Calculations on VPt2S4Te2 in C2/m with rev-vdW-DF2 yield an atomic volume of 21.5 Å3/atom.
With DFT (r2SCAN), we obtain for Cu2Se5Sr2Zr in #12 ([010] axis strained uniaxially by +1.5%) an atomic volume of 23.7 Å3/atom.
Calculations on GeSn2Te6 in #164 with DFT (LDA) yield an atomic volume of 28.2 Å3/atom.
With DFT-PBEsol, we obtain for CSnY2 in #194 an atomic volume of 21.8 Å3/atom.